Crystal; Symmetry; Theory; Mass density [g cm⁻³]; E_hull (compound itself excluded from the hull) [meV atom⁻¹]; Crystal binding energy relative to isolated atoms [eV per atom]; Fermi-level density of states [per eV per atom]
Ag₃HfTe₄; P-43m; r2SCAN; 6.29; 58; 3.38; 1.08